{"compound": "clean (100)-oriented MgO surface", "system": "surface Mg atom (bonded to 4 O, and to F of the adsorbate; 0.1 Å below the adsorbate-free surface's top heavy atom) beside reacted hexafluorobutadiene (split into C4F5 (on Mg and O) and F (on Mg)), coverage 0.71 per nm²", "method": "HSE06 ΔSCF on r2SCAN+rVV10 geometries", "remark": "its lab check passed, but had no case like this; other products may be lower", "XPS chemical shift of Mg 2p3/2 from the substrate component [eV]": 1.25}